Crystal	Symmetry	Functional	Result
trigonal barium aluminum titanium oxide (BaAl2Ti2O8)	No. 147	GGA-PBEsol	elastic constant C33 100.6 GPa; elastic constant C44 23.72 GPa; polycrystalline Poisson's ratio ν (Hill average) 0.338; speed of sound (longitudinal, polycrystalline) 5.894 km s⁻¹; transverse elastic wave velocity in the polycrystal 2.915 km s⁻¹; elastic-constant Debye temperature TD 385.1 K
hexagonal Sc-Ru-Ga-Zn compound Sc3RuGa2Zn3	No. 189	GGA-PBEsol	elastic constant C33 132.9 GPa; elastic constant C44 53.04 GPa; max. Γ phonon freq. (computed cell) 237.3 cm-1; polycrystalline Poisson's ratio ν (Hill average) 0.342; speed of sound (longitudinal, polycrystalline) 4.818 km s⁻¹; transverse elastic wave velocity in the polycrystal 2.359 km s⁻¹
hexagonal strontium palladium aluminum germanide (Sr3PdAl3Ge2)	No. 189	HSE	elastic constant C33 120.8 GPa; elastic constant C44 55.84 GPa; max. Γ phonon freq. (computed cell) 280.6 cm-1; polycrystalline Poisson's ratio ν (Hill average) 0.229; speed of sound (longitudinal, polycrystalline) 4.744 km s⁻¹; transverse elastic wave velocity in the polycrystal 2.813 km s⁻¹
Hf6InN	R-3	GGA-PBEsol	elastic constant C33 238.4 GPa; elastic constant C44 56.32 GPa; polycrystalline Poisson's ratio ν (Hill average) 0.311; speed of sound (longitudinal, polycrystalline) 3.988 km s⁻¹; transverse elastic wave velocity in the polycrystal 2.087 km s⁻¹; elastic-constant Debye temperature TD 259.8 K
rhombohedral W-Co-Ni compound W2Co3Ni3	No. 155	GGA-PBEsol	elastic constant C33 405.8 GPa; elastic constant C44 106.8 GPa; polycrystalline Poisson's ratio ν (Hill average) 0.372; speed of sound (longitudinal, polycrystalline) 5.480 km s⁻¹; transverse elastic wave velocity in the polycrystal 2.470 km s⁻¹; elastic-constant Debye temperature TD 367.1 K
tetragonal Zr-Pd compound Zr3Pd5	No. 123	GGA-PBEsol	elastic constant C33 282.6 GPa; elastic constant C44 51.87 GPa; polycrystalline Poisson's ratio ν (Hill average) 0.350; speed of sound (longitudinal, polycrystalline) 4.966 km s⁻¹; transverse elastic wave velocity in the polycrystal 2.385 km s⁻¹; elastic-constant Debye temperature TD 309.7 K
trigonal In2Hf4BN	No. 164	GGA-PBEsol	elastic constant C33 242.6 GPa; elastic constant C44 86.19 GPa; polycrystalline Poisson's ratio ν (Hill average) 0.233; speed of sound (longitudinal, polycrystalline) 4.607 km s⁻¹; transverse elastic wave velocity in the polycrystal 2.719 km s⁻¹; elastic-constant Debye temperature TD 345.6 K
hexagonal titanium tin nitride (Ti2SnN)	No. 194	GGA-PBEsol	elastic constant C33 269.3 GPa; elastic constant C44 93.65 GPa; polycrystalline Poisson's ratio ν (Hill average) 0.267; speed of sound (longitudinal, polycrystalline) 6.154 km s⁻¹; transverse elastic wave velocity in the polycrystal 3.471 km s⁻¹; elastic-constant Debye temperature TD 475.4 K
tetragonal HgMg4SeTe4	No. 82	r²SCAN	elastic constant C33 51.80 GPa; elastic constant C44 20.73 GPa; polycrystalline Poisson's ratio ν (Hill average) 0.339; speed of sound (longitudinal, polycrystalline) 3.626 km s⁻¹; transverse elastic wave velocity in the polycrystal 1.790 km s⁻¹; elastic-constant Debye temperature TD 187.7 K
BaSr2CaSb2O	I4mm	LDA	elastic constant C33 56.67 GPa; elastic constant C44 19.53 GPa; max. Γ phonon freq. (computed cell) 314.5 cm-1; mixing energy relative to BaSr3Sb2O and BaCa3Sb2O in the I4mm structure 48.00 meV per atom; polycrystalline Poisson's ratio ν (Hill average) 0.254; speed of sound (longitudinal, polycrystalline) 3.900 km s⁻¹
tetragonal scandium palladium silicide (Sc2PdSi2)	No. 127	GGA-PBEsol	elastic constant C33 203.4 GPa; elastic constant C44 96.91 GPa; polycrystalline Poisson's ratio ν (Hill average) 0.241; speed of sound (longitudinal, polycrystalline) 6.835 km s⁻¹; transverse elastic wave velocity in the polycrystal 3.993 km s⁻¹; elastic-constant Debye temperature TD 517.5 K
tetragonal lanthanum indium germanide (La2InGe2)	No. 127	r²SCAN	elastic constant C33 114.7 GPa; elastic constant C44 50.66 GPa; polycrystalline Poisson's ratio ν (Hill average) 0.266; speed of sound (longitudinal, polycrystalline) 3.986 km s⁻¹; transverse elastic wave velocity in the polycrystal 2.251 km s⁻¹; elastic-constant Debye temperature TD 249.8 K
Ir2MgAl	P4/mmm	r²SCAN	elastic constant C33 352.5 GPa; elastic constant C44 129.2 GPa; polycrystalline Poisson's ratio ν (Hill average) 0.255; speed of sound (longitudinal, polycrystalline) 5.327 km s⁻¹; transverse elastic wave velocity in the polycrystal 3.057 km s⁻¹; elastic-constant Debye temperature TD 419.7 K
Mg6Sn2O	P-3m1	GGA-PBEsol	elastic constant C33 94.68 GPa; elastic constant C44 20.20 GPa; max. Γ phonon freq. (computed cell) 337.6 cm-1; polycrystalline Poisson's ratio ν (Hill average) 0.303; speed of sound (longitudinal, polycrystalline) 4.870 km s⁻¹; transverse elastic wave velocity in the polycrystal 2.591 km s⁻¹
hexagonal tantalum tungsten germanide (TaWGe)	No. 189	GGA-PBEsol	elastic constant C33 332.4 GPa; elastic constant C44 139.1 GPa; polycrystalline Poisson's ratio ν (Hill average) 0.302; speed of sound (longitudinal, polycrystalline) 5.058 km s⁻¹; transverse elastic wave velocity in the polycrystal 2.694 km s⁻¹; elastic-constant Debye temperature TD 357.7 K
trigonal Sn3Si11C2	No. 156	GGA-PBEsol	elastic constant C33 207.0 GPa; elastic constant C44 40.88 GPa; polycrystalline Poisson's ratio ν (Hill average) 0.285; calculated Vickers hardness (empirical relation) 6.673 GPa
MgPtGa3	I4mm	GGA-PBEsol	elastic constant C33 204.5 GPa; elastic constant C44 28.89 GPa; polycrystalline Poisson's ratio ν (Hill average) 0.337; speed of sound (longitudinal, polycrystalline) 3.974 km s⁻¹; transverse elastic wave velocity in the polycrystal 1.973 km s⁻¹; elastic-constant Debye temperature TD 253.8 K
rhombohedral RbCsHCl	No. 160	PBEsol+D3(BJ)	elastic constant C33 23.48 GPa; elastic constant C44 13.53 GPa; polycrystalline Poisson's ratio ν (Hill average) 0.260; speed of sound (longitudinal, polycrystalline) 2.741 km s⁻¹; transverse elastic wave velocity in the polycrystal 1.561 km s⁻¹; elastic-constant Debye temperature TD 163.6 K
tetragonal tantalum niobium carbide (Ta4NbC4)	No. 87	GGA-PBEsol	elastic constant C33 660.7 GPa; elastic constant C44 149.6 GPa; polycrystalline Poisson's ratio ν (Hill average) 0.235; speed of sound (longitudinal, polycrystalline) 6.339 km s⁻¹; transverse elastic wave velocity in the polycrystal 3.731 km s⁻¹; elastic-constant Debye temperature TD 538.3 K
tetragonal mercury zinc tin antimonide (HgZnSn2Sb4)	No. 82	GGA-PBEsol	elastic constant C33 64.01 GPa; elastic constant C44 26.63 GPa; polycrystalline Poisson's ratio ν (Hill average) 0.305
tetragonal La-Y-Mg-Cd compound LaYMg2Cd4	No. 123	HSE	elastic constant C33 76.82 GPa; elastic constant C44 38.88 GPa; max. Γ phonon freq. (computed cell) 192.6 cm-1; mixing energy relative to LaYCd6 and LaYMg6 in the P4/mmm structure -86.94 meV per atom; polycrystalline Poisson's ratio ν (Hill average) 0.271; speed of sound (longitudinal, polycrystalline) 3.847 km s⁻¹
rhombohedral Li2RbSbBr6	No. 148	GGA-PBEsol	elastic constant C33 18.66 GPa; elastic constant C44 4.34 GPa; polycrystalline Poisson's ratio ν (Hill average) 0.278; speed of sound (longitudinal, polycrystalline) 2.485 km s⁻¹; transverse elastic wave velocity in the polycrystal 1.377 km s⁻¹; elastic-constant Debye temperature TD 141.8 K
YScIn2N4	I-4m2	GGA-PBEsol	elastic constant C33 314.4 GPa; elastic constant C44 117.2 GPa; polycrystalline Poisson's ratio ν (Hill average) 0.262; speed of sound (longitudinal, polycrystalline) 6.787 km s⁻¹; transverse elastic wave velocity in the polycrystal 3.857 km s⁻¹; elastic-constant Debye temperature TD 546.7 K
tetragonal TaSiP	No. 129	GGA-PBEsol	elastic constant C33 432.9 GPa; elastic constant C44 79.85 GPa; polycrystalline Poisson's ratio ν (Hill average) 0.254; speed of sound (longitudinal, polycrystalline) 6.151 km s⁻¹; transverse elastic wave velocity in the polycrystal 3.533 km s⁻¹; elastic-constant Debye temperature TD 475.7 K